Computed values

With r2SCAN meta-GGA, we obtain for orthorhombic TiTaB (titanium tantalum boride) (Cmcm, no. 63) an interband part of Im ε(ω) at a photon energy of 0.5 eV of 53, an interband part of Im ε(ω) at a photon energy of 0.75 eV of 33, an interband part of Im ε(ω) at a photon energy of 1 eV of 21, an interband part of Im ε(ω) at a photon energy of 1.25 eV of 19, an interband part of Im ε(ω) at a photon energy of 1.5 eV of 17 and an interband part of Im ε(ω) at a photon energy of 2 eV of 13.

Calculations on tetragonal Ba-Ag-Zn compound Ba4AgZn (P4/mmm, no. 123) with r²SCAN+rVV10 yield an interband part of Im ε(ω) at a photon energy of 3 eV of 5.6 and an interband part of Im ε(ω) at a photon energy of 5 eV of 3.2.

Calculations on Ni2In-type MnNiGa with r2SCAN meta-GGA yield an interband part of Im ε(ω) at a photon energy of 0.5 eV of 26, an interband part of Im ε(ω) at a photon energy of 0.75 eV of 9.7, an interband part of Im ε(ω) at a photon energy of 1 eV of 11, an interband part of Im ε(ω) at a photon energy of 1.25 eV of 12, an interband part of Im ε(ω) at a photon energy of 1.5 eV of 17 and an interband part of Im ε(ω) at a photon energy of 2 eV of 17.

With r2SCAN meta-GGA, we obtain for hexagonal Ti4GeC2Bi (P-6m2, no. 187) an interband part of Im ε(ω) at a photon energy of 3 eV of 14 and an interband part of Im ε(ω) at a photon energy of 5 eV of 12.

With r²SCAN+rVV10, we obtain for orthorhombic RuSb2Te (Immm, no. 71) an interband part of Im ε(ω) at a photon energy of 0.5 eV of 3.5, an interband part of Im ε(ω) at a photon energy of 0.75 eV of 6.9, an interband part of Im ε(ω) at a photon energy of 1 eV of 11, an interband part of Im ε(ω) at a photon energy of 1.25 eV of 8.3, an interband part of Im ε(ω) at a photon energy of 1.5 eV of 12 and an interband part of Im ε(ω) at a photon energy of 2 eV of 17.

Calculations on tetragonal La-Ni-Zn-Ga compound La2NiZn3Ga4 (P-4m2, no. 115) with r2SCAN meta-GGA yield an interband part of Im ε(ω) at a photon energy of 0.5 eV of 72, an interband part of Im ε(ω) at a photon energy of 0.75 eV of 40, an interband part of Im ε(ω) at a photon energy of 1 eV of 26, an interband part of Im ε(ω) at a photon energy of 1.25 eV of 26, an interband part of Im ε(ω) at a photon energy of 1.5 eV of 24 and an interband part of Im ε(ω) at a photon energy of 2 eV of 20.

Calculations on orthorhombic GaZr6N4 (gallium zirconium nitride) (Cmcm, no. 63) with r2SCAN meta-GGA yield an interband part of Im ε(ω) at a photon energy of 0.5 eV of 64, an interband part of Im ε(ω) at a photon energy of 0.75 eV of 46, an interband part of Im ε(ω) at a photon energy of 1 eV of 37, an interband part of Im ε(ω) at a photon energy of 1.25 eV of 30, an interband part of Im ε(ω) at a photon energy of 1.5 eV of 27 and an interband part of Im ε(ω) at a photon energy of 2 eV of 16.

Calculations on Zr2VAgN (P4/mmm) with r2SCAN meta-GGA yield an interband part of Im ε(ω) at a photon energy of 3 eV of 11 and an interband part of Im ε(ω) at a photon energy of 5 eV of 7.3.

Calculations on La2NiGa12 (P4/nbm) with r2SCAN meta-GGA yield an interband part of Im ε(ω) at a photon energy of 3 eV of 25 and an interband part of Im ε(ω) at a photon energy of 5 eV of 6.8.

Calculations on TiNi12Ge3 (P4/mmm) with r2SCAN meta-GGA yield an interband part of Im ε(ω) at a photon energy of 0.5 eV of 41, an interband part of Im ε(ω) at a photon energy of 0.75 eV of 63, an interband part of Im ε(ω) at a photon energy of 1 eV of 56, an interband part of Im ε(ω) at a photon energy of 1.25 eV of 63, an interband part of Im ε(ω) at a photon energy of 1.5 eV of 60 and an interband part of Im ε(ω) at a photon energy of 2 eV of 28.

Calculations on tetragonal LaPdAuGe2 (lanthanum palladium gold germanide) (P4/nmm, no. 129) with r2SCAN meta-GGA yield an interband part of Im ε(ω) at a photon energy of 0.5 eV of 40, an interband part of Im ε(ω) at a photon energy of 0.75 eV of 32, an interband part of Im ε(ω) at a photon energy of 1 eV of 25, an interband part of Im ε(ω) at a photon energy of 1.25 eV of 16, an interband part of Im ε(ω) at a photon energy of 1.5 eV of 15 and an interband part of Im ε(ω) at a photon energy of 2 eV of 15.

With r2SCAN meta-GGA, we obtain for Mg14ZrGa (Amm2) an interband part of Im ε(ω) at a photon energy of 0.5 eV of 157, an interband part of Im ε(ω) at a photon energy of 0.75 eV of 94, an interband part of Im ε(ω) at a photon energy of 1 eV of 60, an interband part of Im ε(ω) at a photon energy of 1.25 eV of 51, an interband part of Im ε(ω) at a photon energy of 1.5 eV of 36 and an interband part of Im ε(ω) at a photon energy of 2 eV of 19.

With r2SCAN meta-GGA, we obtain for tetragonal Ca-Y-Au-Zn compound CaYAuZn (P4mm, no. 99) an interband part of Im ε(ω) at a photon energy of 3 eV of 8.2 and an interband part of Im ε(ω) at a photon energy of 5 eV of 5.0.

Calculations on Rh4PdAl5 (P4/mmm) with r2SCAN meta-GGA yield an interband part of Im ε(ω) at a photon energy of 0.5 eV of 44, an interband part of Im ε(ω) at a photon energy of 0.75 eV of 55, an interband part of Im ε(ω) at a photon energy of 1 eV of 32, an interband part of Im ε(ω) at a photon energy of 1.25 eV of 20, an interband part of Im ε(ω) at a photon energy of 1.5 eV of 16 and an interband part of Im ε(ω) at a photon energy of 2 eV of 11.

Calculations on orthorhombic Y-Zr-Rh compound YZrRh (Pmmn, no. 59) with r2SCAN meta-GGA yield an interband part of Im ε(ω) at a photon energy of 0.5 eV of 57, an interband part of Im ε(ω) at a photon energy of 0.75 eV of 43, an interband part of Im ε(ω) at a photon energy of 1 eV of 31, an interband part of Im ε(ω) at a photon energy of 1.25 eV of 25, an interband part of Im ε(ω) at a photon energy of 1.5 eV of 27 and an interband part of Im ε(ω) at a photon energy of 2 eV of 18.

With r2SCAN meta-GGA, we obtain for Rh3Sb (P63/mmc) an interband part of Im ε(ω) at a photon energy of 0.5 eV of 72, an interband part of Im ε(ω) at a photon energy of 0.75 eV of 44, an interband part of Im ε(ω) at a photon energy of 1 eV of 28, an interband part of Im ε(ω) at a photon energy of 1.25 eV of 39, an interband part of Im ε(ω) at a photon energy of 1.5 eV of 39 and an interband part of Im ε(ω) at a photon energy of 2 eV of 39.